Calculated properties

We ran transition-state theory on r²SCAN+rVV10 on TiCl4 adsorbed on a full inhibitor layer of acetylacetone (enol) (bound by Hacac → C5H7O2* + ½ H2; 2.5 per nm²), less one molecule per cell, on bare (0001) face of ruthenium (1.57 nm² cell, gas at 10 Pa) (remark: not checked against measurements; with estimated vibrations) and found that its log10 of the equilibrium fractional coverage by the intact molecule, ignoring reactions (250 °C) is -0.3.
We ran transition-state theory on rev-vdW-DF2//r²SCAN+rVV10 on RuO4 adsorbed on a full inhibitor layer of 1,2,4-triazole (bound by triazole + OH* → C2H2N3* + H2O; 3.4 per nm²), less one molecule per cell, on a-SiO2 with an OH site density of 4.1 sites/nm² (1.45 nm² cell, gas at 10 Pa) (remark: not checked against measurements; one patch of a glass that a learned potential made; the slab has a lower form; with estimated vibrations) and found that its log10 of the equilibrium fractional coverage by the intact molecule, ignoring reactions (250 °C) is -8.4.
When tricarbonyl(trimethylenemethane)ruthenium adsorbed on a full inhibitor layer of HCOOH (bound by HCOOH + NH2* → CHO2* + NH3; 4.3 per nm²) on amorphous Si3N4 with 4.3 NH2 and 4.3 NH per 100 Å² of surface (1.16 nm² cell, gas at 10 Pa) is calculated with transition-state theory on ωB97M-V//r²SCAN+rVV10 (remark: not checked against measurements; one patch of a glass that a learned potential made; the slab has a lower form; with estimated vibrations), the log10 of the equilibrium fractional coverage by the intact molecule, ignoring reactions (250 °C) is -8.0.
When HfCl4 adsorbed on a full inhibitor layer of trimethoxy(propyl)silane (bound by Si(nPr)(OMe)3 → SiC5H13O2* + CH2O* + ½ H2; 2.0 per nm²), less one molecule per cell, on bare (110) face of molybdenum (1.54 nm² cell, gas at 10 Pa) is calculated with transition-state theory on optB88-vdW//r²SCAN+rVV10 (remark: not checked against measurements; it binds more strongly between the inhibitors; with estimated vibrations), the log10 of the equilibrium fractional coverage by the intact molecule, ignoring reactions (250 °C) is 0.0.
We ran transition-state theory on rev-vdW-DF2//r²SCAN+rVV10 on H2 adsorbed on a full inhibitor layer of 3-hexyne (bound by hexyne + H* → C6H11*; 2.5 per nm²) on amorphous HfO2 with 6.7 OH per nm² (1.19 nm² cell, gas at 10 Pa) (remark: r2SCAN+rVV10 missed its lab check on layers' densities and losses; one patch of a glass that a learned potential made) and found that its log10 of the equilibrium fractional coverage by the intact molecule, ignoring reactions (250 °C) is -8.7.
When MoF6 adsorbed on a full inhibitor layer of acetic acid (bound by AcOH → C2H3O2* + ½ H2; 5.6 per nm²) on bare TiN(100) (1.78 nm² cell, gas at 10 Pa) is calculated with transition-state theory on r²SCAN+rVV10 (remark: not checked against measurements; each molecule is taken to wait as the bound ion; the adsorbed precursor is ionized, so this holds only at about one per cell; with estimated vibrations), the log10 of the equilibrium fractional coverage by the intact molecule, ignoring reactions (400 °C) is 0.0.
We ran transition-state theory on r²SCAN+rVV10 on bis(ethylcyclopentadienyl)ruthenium adsorbed on a full inhibitor layer of CF3COOH (bound by CF3COOH → C2O2F3* + ½ H2; 6.1 per nm²), less one molecule per cell, on bare Cu(111) (1.48 nm² cell, gas at 10 Pa) (remark: not checked against measurements; the adsorbed precursor is ionized, so this holds only at about one per cell; with estimated vibrations) and found that its log10 of the equilibrium fractional coverage by the intact molecule, ignoring reactions (250 °C) is -4.5.
We ran transition-state theory on rev-vdW-DF2//r²SCAN+rVV10 on HfCl4 adsorbed on bare (0001) face of cobalt (0.84 nm² cell, gas at 10 Pa) (remark: this method missed its lab check on desorption) and found that its log10 of the equilibrium fractional coverage by the intact molecule, ignoring reactions (250 °C) is 0.0.
We ran transition-state theory on optB88-vdW//r²SCAN+rVV10 on MoO2Cl2 adsorbed on a full inhibitor layer of 1,2-ethanedithiol (bound by ethanedithiol + OH* → C2H5S2* + H2O; 2.7 per nm²) on amorphous Al2O3 with 7.2 OH per nm² (1.11 nm² cell, gas at 10 Pa) (remark: not checked against measurements; one patch of a glass that a learned potential made; the slab has a lower form; with estimated vibrations) and found that its log10 of the equilibrium fractional coverage by the intact molecule, ignoring reactions (400 °C) is -6.8.
We ran transition-state theory on optB88-vdW//r²SCAN+rVV10 on HfCl4 adsorbed on a full inhibitor layer of C6H6 (bound by C6H6 → C6H5* + ½ H2; 2.7 per nm²), less one molecule per cell, on bare (110) face of tungsten (1.48 nm² cell, gas at 10 Pa) (remark: not checked against measurements; with estimated vibrations) and found that its log10 of the equilibrium fractional coverage by the intact molecule, ignoring reactions (250 °C) is 0.0.